{"compound": "PdCu2Al3", "space_group": "P4/mmm", "system": "+0.8% biaxial strain in the (001) plane", "method": "HSE06 hybrid DFT", "calculated band gap [eV]": 0.0}
{"compound": "tetragonal InAu₆Ge", "space_group": "I4/mmm, No. 139", "method": "SevenNet-0 (machine-learned potential)", "formation enthalpy [eV atom⁻¹]": 0.0}
{"compound": "RuI3", "space_group": "R-3", "method": "r2SCAN+rVV10", "calculated band gap [eV]": 0.0}
{"compound": "tetragonal AlAu₆Pd", "space_group": "I4/mmm, No. 139", "method": "DFT (PBEsol)", "density of states N(E) averaged over approximately EF ± 0.2 eV [states/eV per atom]": 0.299, "Hill-averaged shear modulus GH [GPa]": 34.67, "isotropic Young's modulus in the Voigt–Reuss–Hill (VRH) scheme [GPa]": 97.47, "elastic stiffness c11 [GPa]": 204.0, "elastic stiffness c12 [GPa]": 168.6, "elastic stiffness c13 [GPa]": 152.5}
{"compound": "tetragonal CdPb₃SSe₃", "space_group": "P4mm, No. 99", "system": "+0.5% (001) biaxial strain", "method": "r2SCAN meta-GGA", "E(ε) − E(0) [meV per atom]": 0.464, "average in-plane stress (σxx + σyy)/2 (tensile > 0) [GPa]": 0.651}
{"compound": "tetragonal PtCoTi₆", "space_group": "I4/mmm, No. 139", "system": "+1% (001) biaxial strain", "method": "HSE06 hybrid DFT", "calculated band gap [eV]": 0.0}
{"compound": "triclinic C₂₂H₂₄O₄", "space_group": "P1̄, No. 2", "method": "HSE06+D3(BJ)", "remark": "doubtful: the cell isn't fully relaxed", "average volume per atom [Å³/atom]": 9}
{"compound": "monoclinic CoCaSr₂S₆", "space_group": "P2₁/c, No. 14", "system": "in the ferromagnetic phase", "method": "DFT (PBEsol)", "density of states N(E) averaged over approximately EF ± 0.4 eV [states/eV per atom]": 0.712, "spin polarization near the Fermi level [%]": -27.30, "maximum local spin moment [Bohr magnetons]": 0.465}
{"compound": "L12 Pd₃Cr", "system": "+1.6% (001) biaxial strain", "method": "MACE-MPA-0 (machine-learned potential)", "average volume per atom [Å³/atom]": 15}
{"compound": "orthorhombic PdZrSi", "space_group": "Pnma, No. 62", "system": "6 GPa", "method": "HISS", "average volume per atom [Å³/atom]": 16}
{"compound": "trigonal Sn₃Ta₂Te₁₀", "space_group": "P3̄m1, No. 164", "method": "DFT-LDA", "density of states N(E) averaged over approximately EF ± 0.4 eV [states/eV per atom]": 0.598}
{"compound": "monoclinic caesium hexachlorotantalate", "space_group": "C2/m, No. 12", "method": "r2SCAN meta-GGA", "remark": "doubtful", "electron effective mass [m₀]": 1.74}